DFT results

Calculations on PbSi2N4 (P21/m) with optB88-vdW yield a computed band gap E_g of 0.90 eV.

Calculations on LiGaGe-type lithium zinc antimonide (under 1.5 GPa pressure) with HSE06@PBE yield a computed band gap E_g of 1.01 eV.